{"compound": "CuSi", "space_group": "Immm", "system": "In at infinite dilution", "method": "DFT (r2SCAN)", "E_sol(In) [eV]": 0.54, "indium solution energy E_sol at saturation [eV]": 0.61, "ΔV per In atom [Å3]": 10.1}
{"compound": "FeGe2Ti", "space_group": "Pbam", "system": "In at infinite dilution", "method": "DFT (r2SCAN)", "E_sol(In) [eV]": 0.43, "indium solution energy E_sol at saturation [eV]": 0.43, "ΔV per In atom [Å3]": 6.7}
{"compound": "CoNi7Si8", "space_group": "P-1", "system": "In at infinite dilution", "method": "DFT (r2SCAN)", "E_sol(In) [eV]": 1.00, "indium solution energy E_sol at saturation [eV]": 1.00, "ΔV per In atom [Å3]": 8.6}
{"compound": "Hf5N2", "space_group": "C2/c", "system": "In at infinite dilution", "method": "DFT (r2SCAN)", "E_sol(In) [eV]": 1.32, "indium solution energy E_sol at saturation [eV]": 1.93, "ΔV per In atom [Å3]": 0.6}
{"compound": "CoGaGe2", "space_group": "Cmcm", "system": "In at infinite dilution", "method": "DFT (r2SCAN)", "E_sol(In) [eV]": 0.09, "indium solution energy E_sol at saturation [eV]": 0.09, "ΔV per In atom [Å3]": 5.8}
{"compound": "MnCoGe4", "space_group": "I4/m", "system": "dilute In solute", "method": "DFT (r2SCAN)", "E_sol(In) [eV]": 0.07, "indium solution energy E_sol at saturation [eV]": 0.07, "ΔV per In atom [Å3]": 7.1}
{"compound": "FeIr2", "space_group": "Immm", "system": "In at infinite dilution", "method": "DFT (r2SCAN)", "E_sol(In) [eV]": 0.15, "indium solution energy E_sol at saturation [eV]": 0.56, "ΔV per In atom [Å3]": 5.6}
{"compound": "cementite-type tricobalt carbide", "system": "In at infinite dilution", "method": "DFT (r2SCAN)", "E_sol(In) [eV]": 1.83, "indium solution energy E_sol at saturation [eV]": 1.84, "ΔV per In atom [Å3]": 11.0}